Computed values

Experiment gives O3SnSr (Pnma) a band gap of 4.16 eV. At the DFT (LDA) level, tetragonal O<sub>3</sub>SnSr (I4/mcm, #140) shows a computed band gap of 1.5 eV.

According to rSCAN, Br<sub>5</sub>Cs<sub>3</sub>Zn (I4/mcm, #140) ((001) plane strained biaxially by -1.5%) has a computed band gap of 4.2 eV.